Pb5SnS5Se (Pm), -2% uniaxial strain along [100] by HSE06 -> calculated lowest direct bandgap 0.512 eV
Mn₇Ni (#47), biaxial ε_∥ = +1.5%, (001) plane by SevenNet-0 (machine-learned potential) -> average volume per atom 10.9 Å3/atom
AuCoNi₂Pd₄ (#99) by HSE06 -> calculated VBM–CBM gap 0.00 eV
Co₈MoNbRu₄W₂ (#107) by SevenNet-l3i5 (machine-learned potential) -> formation energy per atom -0.02 eV/atom